Simulation summary

| Compound | System | Method | Remark | Quadrupole coupling C_Q of ¹⁷O [MHz] |
|---|---|---|---|---|
| low-density a-InGaZnO4 model with ρ = 4.75 g·cm⁻³ | O atom (bonded to 2 In and 1 Ga; 2.42 Å from the defect) at an O vacancy (charge +2; the missing O was bonded to 2 In and 2 Zn; nearest metals Zn at 1.9 Å, Zn at 2.3 Å, In at 2.3 Å, In at 3.0 Å and Zn at 3.3 Å) | HSE06 on r2SCAN geometries | such values missed their lab check; a learned potential made the glass; the structure isn't a minimum in HSE06; includes a lasting rearrangement of the glass | 5.34 |